bare Ru(0001), tetrakis(dimethylamido)hafnium adsorbed on a full inhibitor layer of 1,2,4-triazole (bound by triazole → C2H3N3*; 3.8 per nm²), less one molecule per cell,, 1.57 nm² cell; rev-vdW-DF2//r2SCAN+rVV10 (remark: not checked against measurements; it binds more strongly between the inhibitors); molecular adsorption energy (negative if bound) -0.80 eV
non-crystalline Al2O3 with 7.2 surface OH groups per square nanometer, FC6H4NH2 adsorbed, 1.11 nm² cell; r2SCAN+rVV10 (remark: not checked against measurements; one patch of a glass that a learned potential made; the slab has a lower form); molecular adsorption energy (negative if bound) -1.45 eV